Relaxed structures from a DFT study of the reaction SiCl4* → SiCl3* + Cl* on Ni/Si-terminated NiSi(111) precovered with 6.9 CO per nm²

They can include metastable forms and reference structures, such as a clean host or a free molecule. Learned potentials proposed many of the starting structures, and made any amorphous part.

A slab (C8Ni42O8Si48), relaxed in rev-vdW-DF2 with the first 51 atoms held:
106
Lattice="12.2077 0 0 -3.6401 9.4845 0 0 0 27.5" pbc="T T F"
Si 10.925 0.632 6
Si 5.643 3.794 6
Si 0.36 6.955 6
Ni 10.224 2.833 6.214
Ni 4.942 5.995 6.214
Ni -0.341 9.156 6.214
Si 5.426 0.475 6.349
Si 0.144 3.637 6.349
Si 7.069 6.798 6.349
Si 1.746 1.488 6.425
Si 8.671 4.65 6.425
Si 3.389 7.811 6.425
Ni 3.874 2.291 6.56
Ni -1.409 5.453 6.56
Ni 5.516 8.614 6.56
Si 8.455 1.331 6.774
Si 3.172 4.492 6.774
Si -2.11 7.654 6.774
Ni 6.365 2.25 7.511
Ni 1.083 5.412 7.511
Ni 8.008 8.573 7.511
Ni -0.119 1.743 7.78
Ni 6.806 4.905 7.78
Ni 1.523 8.066 7.78
Si 9.998 2.662 8.517
Si 4.716 5.824 8.517
Si -0.567 8.985 8.517
Ni 2.372 1.702 8.731
Ni 9.297 4.863 8.731
Ni 4.015 8.025 8.731
Si 6.102 0.357 8.942
Si 4.499 2.505 8.866
Si 0.82 3.518 8.942
Si -0.783 5.667 8.866
Si 7.745 6.68 8.942
Si 6.142 8.828 8.866
Ni 8.229 1.16 9.077
Ni 2.947 4.321 9.077
Ni -2.336 7.483 9.077
Si 0.603 0.2 9.291
Si 7.528 3.361 9.291
Si 2.246 6.522 9.291
Ni 10.721 1.119 10.028
Ni 5.438 4.28 10.028
Ni 0.156 7.441 10.028
Ni 4.236 0.612 10.296
Ni -1.046 3.773 10.296
Ni 5.879 6.934 10.296
Si 2.147 1.531 11.033
Si 9.072 4.692 11.033
Si 3.789 7.854 11.033
Ni 8.35 6.883 11.247
Ni 6.7 0.594 11.328
Ni 1.389 3.75 11.341
Si 6.857 8.721 11.338
Si 8.857 1.393 11.37
Si 5.233 2.423 11.444
Si 3.576 4.549 11.398
Si -0.126 5.562 11.416
Si -1.701 7.687 11.417
Ni 2.019 6.322 11.532
Ni -3.214 9.478 11.54
Ni 7.353 3.208 11.643
Si -0.283 2.206 11.863
Si 6.55 5.405 11.882
Si 1.323 8.527 11.868
Ni 9.819 3.097 12.618
Ni 4.985 8.903 12.614
Ni -0.766 9.461 12.602
Ni 3.33 2.607 12.652
Ni 4.427 6.294 12.737
Ni -2.031 5.743 12.795
Ni 7.491 8.815 13.518
Ni 0.442 5.658 13.64
Si 8.183 6.638 13.586
Si 6.55 0.252 13.688
Si 0.951 0.321 13.844
Ni 5.999 2.56 13.806
Si 1.211 3.495 13.821
Si 2.457 6.648 13.798
Si 9.599 1.1 13.873
Si 8.109 3.943 13.898
Si -1.009 7.472 13.935
Si 4.264 4.289 13.958
Si 3.989 1.196 14.251
Ni -0.561 1.994 14.256
Ni 6.267 5.333 14.307
Si 5.71 7.579 14.285
Ni 1.073 8.457 14.294
Si -1.265 4.282 14.38
C 8.171 0.081 14.58
C 2.868 3.198 14.623
C -2.156 8.417 15.232
O 3.207 2.105 15.476
C 6.35 2.363 15.54
O 4.884 8.516 15.469
C 9.35 4.199 15.564
C -0.532 1.873 16.049
C 6.215 5.437 16.1
C 1.143 8.402 16.088
O -2.334 8.366 16.412
O 6.502 2.209 16.671
O 9.08 4.252 16.719
O -0.47 1.783 17.189
O 6.139 5.514 17.241
O 1.238 8.353 17.229
